Simulation summary

r²SCAN ΔSCF run on monoclinic ZrO2 (No. 14), v_Zr-v_O, charge -2, on the O site with 3 Zr at 2.05 to 2.16 Å, atom: Zr with 7 O at 1.94 to 2.36 Å, 3.9 Å from the defect (remark: such values missed their lab check, which had only other elements) finished: core-level Zr 3d binding-energy shift (relative to the perfect crystal) = -0.70 eV, initial-state part of the Zr 3d shift (relative to the perfect crystal) = -0.72 eV, final-state (screening) part of the Zr 3d shift (relative to the perfect crystal) = 0.02 eV
r²SCAN ΔSCF run on ordered Hf0.5Zr0.5O2 (No. 7), O_i center, polar orthorhombic phase, Hf and Zr in alternate (001) planes, charge -2, atom: Zr with 8 O at 2.04 to 2.62 Å, 2.1 Å from the defect (remark: such values missed their lab check, which had only other elements) finished: core-level Zr 3d binding-energy shift (relative to the perfect crystal) = -0.33 eV, initial-state part of the Zr 3d shift (relative to the perfect crystal) = -0.25 eV, final-state (screening) part of the Zr 3d shift (relative to the perfect crystal) = -0.08 eV
HSE06 ΔSCF run on amorphous ZrO2 on amorphous Al2O3, Zr atom (bonded to 7 O at 2.02 to 2.28 Å; 3.0 Å from the defect's centre; 3.2 Å into the amorphous ZrO2 from the interface) at an O vacancy (charge +2; 1.7 Å into the amorphous ZrO2 from the interface) in a stack (remark: atoms' shifts narrowly missed their lab check; one small model of the interface; includes a wider rearrangement of the stack) finished: core-level Zr 3d binding-energy shift (relative to the same atom without the defect) = 0.38 eV
r²SCAN ΔSCF run on ZrSiO4 (No. 141), v_Si center, charge -4, atom: Zr with 8 O at 2.01 to 2.60 Å, 2.7 Å from the defect (remark: such values missed their lab check, which had only other elements) finished: core-level Zr 3d binding-energy shift (relative to the perfect crystal) = -1.86 eV, initial-state part of the Zr 3d shift (relative to the perfect crystal) = -1.88 eV, final-state (screening) part of the Zr 3d shift (relative to the perfect crystal) = 0.02 eV
PBEsol ΔSCF on HSE06 geometries run on orthorhombic Hf0.5Zr0.5O2(100)/amorphous SiO2 stack, Zr atom (bonded to 6 O at 1.97 to 2.25 Å; 2.4 Å from the defect's centre; 1.1 Å into the orthorhombic Hf0.5Zr0.5O2 from the interface) at an O vacancy (charge +2; 0.3 Å into the orthorhombic Hf0.5Zr0.5O2 from the interface) in a stack (remark: atoms' shifts narrowly missed their lab check; one small model of the interface; the alloy is an ordered stand-in; includes a wider rearrangement of the stack; atoms move off their sites; the defect has rebonded away from its first site) finished: core-level Zr 3d binding-energy shift (relative to the same atom without the defect) = 0.29 eV, initial-state part of the Zr 3d shift (relative to the same atom without the defect) = 0.26 eV, final-state (screening) part of the Zr 3d shift (relative to the same atom without the defect) = 0.03 eV